- lanthanum indium silver sulfide (La₄InAgS₈) (No. 216): PET-OMAD-S (machine-learned potential) ΔE_mix vs. F4̄3m La₅AgS₈ and F4̄3m In₅AgS₈ 12.22 meV/atom, ν_H 0.403, polycrystalline longitudinal sound velocity 3.958 km s⁻¹, transverse elastic wave velocity in the polycrystal 1.597 km s⁻¹, Debye temperature from elastic constants 178.2 K